compound; symmetry; case; method; remark; result
ZnO; P63mc; wurtzite structure, under a constant hydrostatic tension of 2 GPa, in tension along [2-1-10], other stresses relaxed, stress and strain counted from the hydrostatic state; r2SCAN; -; "transverse strain along [0001] at 15% tensile strain -5.1 %; transverse strain along [0001] at 17.5% tensile strain -6.5 %; transverse strain along [0001] at 18.2% tensile strain -6.8 %; transverse strain along [0001] at 20% tensile strain -9.3 %"
HI* + Cl* → HCl* + I* on Rh(111) (6.0 Cl/nm² precoverage); -; 1.01 nm² cell; rev-vdW-DF2; "the barrier may be too low, as DFT didn't follow the whole path; DFT didn't follow the whole path"; "TS I···H distance (bond cleavage) 1.71 Å; transition-state H–Cl distance for the bond being formed 2.00 Å; ν_imag of the transition state (magnitude, slab frozen) 59 cm⁻¹; Bader charge on the adsorbate in the transition state (net) -0.17 e; zero-point energy contribution to the forward activation barrier -0.01 eV"
4H-SiC; P63mc; interstitial carbon adjacent to magnesium replacing silicon, on the quasi-cubic site of Si, net spin 1 μB at charge +1 and 0 μB at charge 0, in a metastable form at charge +1; HISS; -; "total mass-weighted distortion ΔQ (+1/0) 0.89 amu^½ Å; largest shift in atomic position between the relaxed +1 and 0 charge states 0.08 Å"
amorphous multicomponent oxide with In, Ga and Zn cations in a mole ratio of 3:2:1; -; "O atom (bonded to 2 In and 2 Ga; to 2 In and 1 Ga without the defect; 3.15 Å from the defect) at interstitial H (charge -1; as a hydroxyl; nearest metals In at 2.6 Å, In at 2.6 Å, Ga at 2.7 Å, In at 2.7 Å and Ga at 3.0 Å)"; r2SCAN; "such values missed their lab check; a learned potential made the glass; it may ionize in a larger cell; metals trap two of the electrons, and in HSE06 such forms are almost never as stable as charge +1"; "C_Q(¹⁷O) -2.31 MHz; EFG asymmetry parameter η 0.89"
amorphous Ga-Zn oxide (Ga:Zn = 2:1); -; "O atom (neighbours Ga at 1.90 Å (which has 4 O), Ga at 1.94 Å (4 O), Zn at 2.00 Å (4 O); 1.95 Å from the defect) at an O vacancy (charge +2; the missing O was bonded to 2 Ga and 1 Zn; nearest metals Zn at 1.8 Å, Ga at 2.1 Å, Ga at 2.6 Å, Zn at 3.0 Å and Ga at 3.3 Å)"; r²SCAN with a full core hole; "such values missed their lab check; a learned potential made the glass"; "E_onset(with defect) − E_onset(without defect) for the same atom's O K-edge absorption 0.03 eV; O K-edge absorption centroid shift relative to the same atom without the defect 0.26 eV"
bilayer of GaSe-type Ga2SSe (Se-Ga-Ga-S from the bottom) on PtSe2 in AbC AccA stacking; -; sites lettered from the bottom, anions in capitals, strained to a common lattice; HSE06 on r²SCAN+rVV10 geometries; not checked against measurements; "E_VBM relative to the top-surface vacuum level, at k = Γ + 0.21(K − Γ) -6.051 eV; fraction of the VBM probability density in layer 1 from the bottom 62 %; fraction of the VBM probability density in layer 2 from the bottom 38 %; conduction band minimum (CBM) relative to the top-side vacuum level, at 0.44 of the way from Γ to M -4.174 eV; layer 1 contribution to the CBM (layers counted from the bottom) 96 %; layer 2 contribution to the CBM (layers counted from the bottom) 4 %"
reactant complex of the gas-phase abstraction Rh(Me-amd)(CO)2 + F → Rh(CH3NC(CH3)NCH2)(CO)2 + HF; -; "doublet; Me-amd: N,N'-dimethylacetamidinate"; ωB97X-D3(BJ); -; "entropy with respect to the infinitely separated reactants (298 K, 1 bar) -118.9 J/(mol K); Rh–F bond length (additional bond between the reactants) 1.97 Å; Rh-F MBO (additional reactant–reactant bond) 0.67; net Hirshfeld charge on the first reactant moiety 0.40 e; net spin population on the first reactant fragment 0.97"
Si0.5Ge0.5(100)-(2×1), with one H on each dimer atom; -; etch step (*Ge)2(*SiH)Ge• + CH3Cl(g) → (*Ge)2(*SiH)GeCl + CH3(g) (the dangling bond taking Cl from CH3Cl), 1.22 nm² cell; RPBE//r²SCAN+rVV10; "not checked against measurements; one random arrangement of the alloy"; "E_ads = E(surface + reactant) − E(surface) − E(reactant) 0.19 eV; net energy change from isolated reactants to isolated products 0.18 eV; ΔE (separated reactants → adsorbed products) 0.23 eV; desorption energy of the gas-phase product -0.04 eV"
polar orthorhombic HfO2; Pca21; strontium replacing hafnium adjacent to nitrogen replacing oxygen, charge -1, at a 3-fold site of O, C1 symmetry, atom: the defect's N, with 1 O, 3 Hf and 1 Sr as neighbours; RPBE at r²SCAN's lattice; -; ωE (stiffest axis, all other atoms clamped) 697 cm⁻¹
perovskite (BaZrO3)_8 containing 1 Zr-site Al and 1 O-site F; -; lowest arrangement found, stress-free, space group P4; r²SCAN+rVV10; "not checked against measurements; its symmetry isn't settled"; "max. O displacement from ideal site 0.10 Å; max. F displacement from ideal site 0.08 Å"
ordered Mg0.5Zn0.5O; Pmc21; nickel interstitial, an ordered alloy; DD-RSH-CAM; "a lower state may be missing; less sure for a partly filled d or f shell; the host's gap may be too wide; this method missed its lab check"; "charge-state transition level (2+/+) referenced to the VBM 5.10 eV; charge-state transition level (2+/+) under the CBM 0.64 eV; charge-state transition level (+/0) referenced to the VBM 5.48 eV; charge-state transition level (+/0) under the CBM 0.25 eV"
α-Al2O3 (0001) surface after substituting 2 F for O at 0.7 per square nanometre, starting from the bare surface; -; recoil ejection of F from the surface, kick along the outward normal to the F atom, which has 3 F-Al bonds to the surface and lies 2.33 Å below the highest atom, 1.37 nm² cell at 0 K, one trajectory after a recoil of 14.97 eV; r²SCAN molecular dynamics; -; "attractive force drawing F back to the surface after 4.42 fs 2.94 eV/Å; attractive force drawing F back to the surface after 9.07 fs 5.63 eV/Å; attractive force drawing F back to the surface after 13.37 fs 6.85 eV/Å; attractive force drawing F back to the surface after 19.34 fs 4.05 eV/Å; attractive force drawing F back to the surface after 26.07 fs 2.33 eV/Å; attractive force drawing F back to the surface after 34.82 fs 1.62 eV/Å"
amorphous Mo54N36O10; -; melt-quenched, atoms at rest; LDA + Kubo-Greenwood on PBEsol geometries; "the same calculation in r2SCAN missed its lab check on glasses; not fully relaxed; a learned potential made the glass"; residual electrical resistivity ρ_res 215 μΩ·cm
a free-standing (010) film of 10 cation layers cut from β (C2/m) Ga2O3; -; indexed on a 12.2 × 3.0 × 5.8 Å cell, with 2 × (O replaced by 2 Cl) on each face per 69 Å² cell; r²SCAN+rVV10; not checked against measurements; "longitudinal surface stress along the 5.81 Å edge of the surface cell (negative if compressive) -0.89 N/m; surface stress τ transverse to the 5.81 Å unit-cell edge (τ > 0 tensile) -1.68 N/m; magnitude of the surface stress fxy (x along the 5.81 Å cell edge) 0.51 N/m"
polar orthorhombic (Pca21) Hf0.25Zr0.75O2 with Si on 6.25% of the cation sites; -; stress-free, one quasi-random Zr23Hf7Si2O64 cell, lowest unconstrained path found for polarization reversal in 32 formula units; r2SCAN; "not checked against measurements; a more distorted form of the stress-free polar phase is lower; the path passes a structure below both polar states"; ferroelectric switching energy barrier 1.9 meV per formula unit
cluster of 3 In atoms on the clean rutile TiO2(110) surface; -; unreacted with the surface; r²SCAN+rVV10; "this method missed its lab check; depends on the slab's thickness"; energy of the heaped or upright form relative to the flat-lying form 0.62 eV